Computed values

Compound	Space group	Case	Functional	Remark	Result
tetragonal GeP	I4mm, tetragonal	neutral vacant P site, 32-atom cell	r2SCAN+SOC	-	density of states within about 0.4 eV of the Fermi level 0.245 states/eV per atom
CaZn3Ge2	C2/m, monoclinic	-	PBEsol	without LO-TO splitting	highest zone-center phonon frequency 238 cm⁻¹
BaIrPdIn2	P4/nmm, tetragonal	-	LDA	-	density of states within about 0.2 eV of the Fermi level 0.546 states/eV per atom
Ge2Si3	C2/c	(100) surface, 8.7 Å film, hydrogen-capped	r2SCAN	-	surface energy relative to the bulk and H2 molecules 0.368 J/m²